Computed values

Compound & Symmetry & Case & Theory & Remark & Formation energy [eV per atom] \\
\hline
HfGe & P6$_3$/mmc & starting prototype: wurtzite & r2SCAN & - & -0.33 \\
Ga$_3$NSbAs & Cc & - & PET-OMAD-S (machine-learned potential) & - & -0.13 \\
ZrCrAu$_8$ & P4/m & - & PBEsol & - & -0.21 \\
CaPdAg$_4$ & F$\bar{4}$3m & - & rSCAN & doubtful: it includes the strain energy of another functional's geometry & -0.19 \\
LiAuC2 & P-6m2 & - & HSE06 & - & 0.20 \\
BeZnTe2 & P-4m2 & - & PBEsol & - & -0.36 \\
ordered Ta$_{0.5}$Nb$_{0.5}$P & Pmm2 & - & r2SCAN-L & doubtful: it includes the strain energy of another functional's geometry & -0.98 \\
RbFeSe2 & I-4m2 & - & PBEsol & not the ground state & -0.48 \\